hydroxylated α-cristobalite SiO₂(101) with 4.9 single silanols per nm², etch step (*O)3Si(OH) + HF(g) + H2O(g) → (*O)3SiF + H2O(g) + H2O(g) (HF replacing OH, with H2O as the proton's relay), 1.63 nm² cell / RPBE//r2SCAN+rVV10 (remark: not checked against measurements) / initial-state coadsorption energy E_coads for both molecules (negative values indicate binding) -0.70 eV / energy of the separated products relative to the separated reactants -0.37 eV / lowest reaction energy found among the sites, separated reactants to separated products -0.43 eV / reaction energy to the adsorbed products, referenced to the separated reactants, excluding desorption -0.95 eV / total desorption energy of both gaseous products 0.59 eV
β-Si₃N₄(0001) slab capped with 6.0 OH/nm² and 6.0 NH/nm², etch step (*N)2(*NH)Si(OH) + HF(g) + H2O(g) → (*N)2(*NH)SiF + H2O(g) + H2O(g) (HF replacing OH, with H2O as the proton's relay), 1.50 nm² cell / rev-vdW-DF2//r2SCAN+rVV10 (remark: not checked against measurements; the surface is metastable, as it has a lower form) / E(slab with both reactants co-adsorbed) − E(slab) − ΣE(isolated molecules) -1.18 eV / E_rxn (non-interacting products minus non-interacting reactants) -0.28 eV